Calculated properties

At the RPBE level, H2O at bare θ-TaN(0001) with Ta termination (not dissociated, surface concentration 1.12E14 cm-2) (remark: the surface is metastable, as it has a lower form; at best metastable, as a reacted form is lower in r2SCAN+rVV10) shows a closest bonding distance of adsorbate O to surface Ta of 2.33 Å.